DFT results

When Cs2CuBr4 (Pnma) is calculated with r²SCAN+rVV10, the RMS atomic displacement (Cs, a axis, 298 K) is 0.178 Å, the rms displacement of Cs along the b axis at 298 K is 0.232 Å, the rms thermal displacement of Cs atoms parallel to c at 298 K is 0.184 Å, the RMS atomic displacement (Cu, a axis, 298 K) is 0.161 Å, the rms displacement of Cu along the b axis at 298 K is 0.163 Å and the rms thermal displacement of Cu atoms parallel to c at 298 K is 0.166 Å.
We ran DFT-r2SCAN on CaCu2O6Sr3 (Cm) and found that its RMS atomic displacement (Sr, a axis, 298 K) is 0.068 Å, its rms displacement of Sr along the b axis at 298 K is 0.075 Å, its rms thermal displacement of Sr atoms parallel to c at 298 K is 0.073 Å, its RMS atomic displacement (Ca, a axis, 298 K) is 0.075 Å, its rms displacement of Ca along the b axis at 298 K is 0.090 Å and its rms thermal displacement of Ca atoms parallel to c at 298 K is 0.081 Å.
When LiMnPO4 (Cmcm) is calculated with r²SCAN+U, the RMS atomic displacement (P, a axis, 298 K) is 0.065 Å, the rms displacement of P along the b axis at 298 K is 0.065 Å, the rms thermal displacement of P atoms parallel to c at 298 K is 0.071 Å, the RMS atomic displacement (O, a axis, 298 K) is 0.089 Å, the rms displacement of O along the b axis at 298 K is 0.085 Å and the rms thermal displacement of O atoms parallel to c at 298 K is 0.086 Å.
When O3SiSn (P2/c) is calculated with DFT-r2SCAN, the RMS atomic displacement (O, a axis, 298 K) is 0.110 Å, the rms displacement of O along the b axis at 298 K is 0.102 Å and the rms thermal displacement of O atoms parallel to c at 298 K is 0.109 Å.